DFT results

ωB97M-V//r2SCAN+rVV10 gives SiH2Cl2 on a GaAs(110) slab terminated by one OH per top Ga atom and one H per top As atom (0.74 intact molecules per nm²) (remark: not checked against measurements; the surface is metastable, as it has a lower form; at best metastable, as a reacted form is lower in r2SCAN+rVV10) an adsorption energy E_ads (negative = exothermic) of -0.72 eV. RPBE//rev-vdW-DF2 gives NiCl2 adsorbed on (111)-oriented, Ni/Si-terminated NiSi after prior adsorption of 5.2 I atoms per nm² (1.16 nm² surface supercell) (remark: the same calculation in rev-vdW-DF2 missed its lab check on clean surfaces; the layer rearranges into a higher form than its reference, and a lower one may exist; it may split as it lands) an E_ads (negative if bound) of -1.17 eV and a ΔΔE_ads vs. clean surface (positive = weaker binding) of 1.78 eV. HSE06-D3//r2SCAN+rVV10 predicts that Cl2 at the mono-Cl-terminated Si(111) surface, one Cl per topmost Si (0.87 intact molecules per nm²) (remark: not checked against measurements) has an adsorption energy E_ads (negative = exothermic) of -0.19 eV. rev-vdW-DF2//r2SCAN+rVV10 predicts that W(CO)6 on aminated monoclinic HfO2(001) bearing 3.8 nm⁻² bridging NH2 and 3.8 nm⁻² bridging OH (0.95 intact molecules per nm²) (remark: not checked against measurements; the surface is metastable, as it has a lower form; at best metastable, as a reacted form is lower in r2SCAN+rVV10) has an adsorption energy E_ads (negative = exothermic) of -0.44 eV. rev-vdW-DF2//r2SCAN+rVV10 gives GeH4 adsorbate on a bare β-Si3N4(0001) slab (0.67 intact molecules per nm²) (remark: not checked against measurements; the surface is metastable, as it has a lower form; at best metastable, as a reacted form is lower in r2SCAN+rVV10) an adsorption energy E_ads (negative = exothermic) of -0.92 eV. optB88-vdW//rev-vdW-DF2 gives adsorbed MoO2Br on the Mo–Si-terminated t-MoSi2(110) surface (t = tetragonal) (remark: the same calculation in rev-vdW-DF2 missed its lab check) an E_ads (negative if bound) of -4.61 eV and a formation energy w.r.t. Mo(s) + HBr(g) + H2O(g) + H2(g) of -3.21 eV. HSE06-D3//r2SCAN+rVV10 predicts that SiMe2Cl2 adsorbed on bare monoclinic ZrO2(-111) (0.75 intact molecules per nm²) (remark: not checked against measurements; at best metastable, as a reacted form is lower in r2SCAN+rVV10) has an adsorption energy E_ads (negative = exothermic) of -1.03 eV. r2SCAN+rVV10//rev-vdW-DF2 gives Ru(CO)5 adsorbed on Ru(0001) precovered with 7.5 H per nm² (1.59 nm² cell) (remark: the same calculation in rev-vdW-DF2 missed its lab check on clean surfaces; a ligand is bound by another atom than usual; it may split as it lands) an E_ads (negative if bound) of -5.09 eV. rev-vdW-DF2 gives C2H2(ads) on Mo3Si(110) with Si termination and a precoverage of 17.7 Si/nm² (1.35 nm² surface supercell) (remark: this method missed its lab check on clean surfaces; the search may have missed a lower arrangement of the layer) an E_ads (negative if bound) of -2.38 eV and a ΔΔE_ads vs. clean surface (positive = weaker binding) of -0.08 eV. rev-vdW-DF2//r2SCAN+rVV10 gives CoCp(CO)2 adsorbed on a free monolayer of WSe2 (coverage 0.66 per nm², intact) (remark: not checked against measurements) an adsorption energy E_ads (negative = exothermic) of -0.45 eV. RPBE//rev-vdW-DF2 gives SiH3N(CH3)2 on CH3-covered, Si-terminated NbSi2(10-12) (CH3 coverage 7.8 nm⁻²) (1.53 nm² surface supercell) (remark: the same calculation in rev-vdW-DF2 missed its lab check on clean surfaces; the surface itself rearranges; may include a further rebuilding of the surface) an E_ads (negative if bound) of 0.09 eV. r2SCAN+rVV10//rev-vdW-DF2 gives NiCl2 adsorbed on Si-terminated NiSi2(111) precovered with 8.7 Cl per nm² (1.15 nm² cell) (remark: the same calculation in rev-vdW-DF2 missed its lab check on clean surfaces; the surface itself rearranges) an E_ads (negative if bound) of -0.39 eV.